When the reaction O-H* + Ru(EtCp)(NC4H4) → O-Ru(EtCp)* + pyrrole (Ru(EtCp)(NC4H4) = (ethylcyclopentadienyl)(pyrrolyl)ruthenium) on amorphous SiO₂ surface with an OH density of 4.1 nm⁻² (lateral cell area 1.45 nm², under 10 Pa of gas) is calculated with transition-state theory on ωB97M-V//r2SCAN+rVV10 (remark: r2SCAN+rVV10 missed its lab check on sticking probabilities; a lower path may exist; an upper limit; one patch of a glass that a learned potential made; the slab has a lower form), the log10 of the net rate per site in s⁻¹, ignoring competing reactions (150 °C) is -4.9, the log10 of the net rate per site in s⁻¹, ignoring competing reactions (250 °C) is -1.5, the log10 of the net rate per site in s⁻¹, ignoring competing reactions (350 °C) is -0.8 and the log10 of the net rate per site in s⁻¹, ignoring competing reactions (450 °C) is -0.5.